Crystal & Symmetry & System & Theory & Remark & Result \\
\hline
MgSbO$_3$ & R$\bar{3}$, No. 148 & - & TASK & - & direction-averaged hole mass m$_h$ (harmonic mean) 2.030 m_0 \\
Al$_2$NbMo & P4/mmm, No. 123 & - & PBEsol & - & lowest q = 0 optical phonon frequency ν$_{opt}$ (minus sign if imaginary) 208.3 cm⁻¹ \\
ordered Cs$_2$Si$_{0.5}$Ge$_{0.5}$S$_3$ & Cm, No. 8 & - & HSE06 & - & calculated bandgap energy 3.66 eV \\
CdAuSn & F-43m & - & PBEsol & - & lowest q = 0 optical phonon frequency ν$_{opt}$ (minus sign if imaginary) 112.6 cm⁻¹; EPC constant λ 0.347; electron mean free path λ (300 K) 16.74 nm \\
TlBa$_2$IO$_6$ & R$\bar{3}$, No. 148 & - & r2SCAN & - & static relative permittivity 18.4 \\
CdHOBr & P6$_3$mc, No. 186 & - & LDA & - & calculated bandgap energy 1.35 eV \\
MgCdSe2 & P-4m2 & - & r2SCAN & - & D$_{calc}$ 4.441 g/cm^3; average nearest-neighbor distance 2.605 Å; cell length a 4.277 Å; length of lattice vector c 12.04 Å; average distance from the Se site to its 4 nearest neighbors 2.616 Å \\
zinc-blende SiGe & F-43m & +2.25% uniaxial strain along [110] & r2SCAN & - & strain-induced change in total energy 5.024 meV atom⁻¹; σ (uniaxial, tension positive) 3.402 GPa \\
Cu2B2STe2Se & C2 & - & r²SCAN+D3(BJ) & doubtful: it includes the strain energy of another functional's geometry & ΔH$_{mix}$ relative to Cu$_2$B$_2$SSe$_3$ (C2) and Cu$_2$B$_2$STe$_3$ (C2) 20.36 meV atom⁻¹ \\
RhTa & Cmcm, No. 63 & - & HSE06 & - & ΔE$_f$ -0.63 eV atom⁻¹ \\
Y2CuZnAs2O2 & P-4m2 & - & PBEsol+U & - & calculated bandgap energy 0.00 eV \\
ordered Ga$_{0.5}$Al$_{0.5}$As$_{0.75}$Sb$_{0.25}$ & Cmm2, No. 35 & - & HLE17 & - & direction-averaged hole mass m$_h$ (harmonic mean) 0.156 m_0 \\